First-principles data

## Nb2InB [R-3m]
DFT-r2SCAN results
Vzz(Nb): 4.38 ×10²¹ V/m²
asymmetry parameter of the electric field gradient at Nb: 0.00
magnitude of the Nb quadrupole coupling constant: 33.9 MHz
highest Nb NQR frequency: 5.65 MHz
Vzz(In): -24.1 ×10²¹ V/m²
asymmetry parameter of the electric field gradient at In: 0.00

## Ac2CO7Si [P-1]
DFT-r2SCAN results
Vzz(Si): 1.60 ×10²¹ V/m²
asymmetry parameter of the electric field gradient at Si: 0.84
Vzz(C): 3.05 ×10²¹ V/m²
asymmetry parameter of the electric field gradient at C: 0.06

## Ag2In3La3Rh [P-62m]
DFT-r2SCAN results
Vzz(La): 7.08 ×10²¹ V/m²
asymmetry parameter of the electric field gradient at La: 0.12
magnitude of the La quadrupole coupling constant: 35.3 MHz
highest La NQR frequency: 7.55 MHz
Vzz(Rh): -5.88 ×10²¹ V/m²
asymmetry parameter of the electric field gradient at Rh: 0.00

## Ca3CuIn3Sn2 [P-62m]
DFT-r2SCAN results
Vzz(Ca): -0.97 ×10²¹ V/m²
asymmetry parameter of the electric field gradient at Ca: 0.47
magnitude of the Ca quadrupole coupling constant: 0.959 MHz
highest Ca NQR frequency: 0.201 MHz
Vzz(Cu): 0.52 ×10²¹ V/m²
asymmetry parameter of the electric field gradient at Cu: 0.00

## CaCl2IRb [P4/mmm]
r2SCAN+rVV10 results
Vzz(Rb): 1.64 ×10²¹ V/m²
asymmetry parameter of the electric field gradient at Rb: 0.00
magnitude of the Rb quadrupole coupling constant: 5.28 MHz
highest Rb NQR frequency: 2.64 MHz
Vzz(Ca): 2.65 ×10²¹ V/m²
asymmetry parameter of the electric field gradient at Ca: 0.00

## ClLa3N2 [P63/mmc]
DFT-r2SCAN results
Vzz(N): 0.85 ×10²¹ V/m²
asymmetry parameter of the electric field gradient at N: 0.00
magnitude of the N quadrupole coupling constant: 0.422 MHz
highest N NQR frequency: 0.316 MHz
Vzz(Cl): 2.63 ×10²¹ V/m²
asymmetry parameter of the electric field gradient at Cl: 0.00

## AgAl2Zr [P4/mmm]
DFT-r2SCAN results
Vzz(Al): 2.83 ×10²¹ V/m²
asymmetry parameter of the electric field gradient at Al: 0.06
magnitude of the Al quadrupole coupling constant: 10.0 MHz
highest Al NQR frequency: 3.01 MHz

## CsSeTeY [R3m]
r2SCAN+rVV10 results
Vzz(Te): 1.67 ×10²¹ V/m²
asymmetry parameter of the electric field gradient at Te: 0.00
Vzz(Se): -0.85 ×10²¹ V/m²
asymmetry parameter of the electric field gradient at Se: 0.00

## Cu2SbY5 [I4/mcm]
DFT-r2SCAN results
Vzz(Cu): 2.40 ×10²¹ V/m²
asymmetry parameter of the electric field gradient at Cu: 0.29
magnitude of the Cu quadrupole coupling constant: 12.8 MHz
highest Cu NQR frequency: 6.48 MHz
Vzz(Sb): -3.15 ×10²¹ V/m²
asymmetry parameter of the electric field gradient at Sb: 0.00

## O13Re2S2 [Pbcm]
r2SCAN+rVV10 results
Vzz(Re): 18.0 ×10²¹ V/m²
asymmetry parameter of the electric field gradient at Re: 0.59
magnitude of the Re quadrupole coupling constant: 843 MHz
highest Re NQR frequency: 239 MHz

## CGe2Mo2Sc2 [C2/m]
DFT-r2SCAN results
Vzz(C): -3.02 ×10²¹ V/m²
asymmetry parameter of the electric field gradient at C: 0.36

## BaMnSe3Sr [Pnma]
r2SCAN+rVV10 results
Vzz(Ba): -5.85 ×10²¹ V/m²
asymmetry parameter of the electric field gradient at Ba: 0.85
magnitude of the Ba quadrupole coupling constant: 33.4 MHz
highest Ba NQR frequency: 18.6 MHz
Vzz(Sr): -2.00 ×10²¹ V/m²
asymmetry parameter of the electric field gradient at Sr: 0.39

## Ag5AlPd6 [Cmmm]
DFT-r2SCAN results
Vzz(Al): 0.43 ×10²¹ V/m²
asymmetry parameter of the electric field gradient at Al: 0.67
magnitude of the Al quadrupole coupling constant: 1.53 MHz
highest Al NQR frequency: 0.428 MHz

## ClH2KS [Pmma]
r2SCAN+rVV10 results
Vzz(Cl): 0.87 ×10²¹ V/m²
asymmetry parameter of the electric field gradient at Cl: 0.58
magnitude of the Cl quadrupole coupling constant: 1.71 MHz
highest Cl NQR frequency: 0.901 MHz

## AcO8P2Sc [P-3m1]
DFT-r2SCAN results
Vzz(P): -1.31 ×10²¹ V/m²
asymmetry parameter of the electric field gradient at P: 0.00

## HfTa2Nb [Immm]
DFT-r2SCAN results
Vzz(Hf): 5.15 ×10²¹ V/m²
asymmetry parameter of the electric field gradient at Hf: 0.77
magnitude of the Hf quadrupole coupling constant: 419 MHz
highest Hf NQR frequency: 84.2 MHz
Vzz(Ta): 9.72 ×10²¹ V/m²
asymmetry parameter of the electric field gradient at Ta: 0.50